Crystal, Case, Method, Remark, Activation barrier (from the adsorbed state) [eV], Transition-state energy (relative to the separated reactants) [eV], "Overall barrier (largest rise from any state to a later one, desorption included) [eV]"
"hydroxylated α-cristobalite SiO2(101) (single silanols, 4.9 OH/nm²)", "reaction O-SiCl3* + H2O + pyridine → O-SiCl2(OH)* + pyridine·HCl (co-reactant's ligand exchange; following O-H* + SiCl4 → O-SiCl3* + HCl; the grafted Si is bonded to one O of the surface), 1.63 nm² cell", rev-vdW-DF2//r2SCAN+rVV10, r2SCAN+rVV10 missed its lab check on barriers; a higher saddle may lie on the way; the saddle covers only a later part of the step, 0.24, -1.44, 1.41